Computed values

CoPt3GeSi3 [Pm], under uniaxial strain of +1.5% in the [100] direction; LDA; electronic density of states near the Fermi level (within about 0.2 eV): 0.303 states/eV per atom
In2GaAlAs4 [I-4]; GGA-PBEsol; E_form: -0.28 eV per atom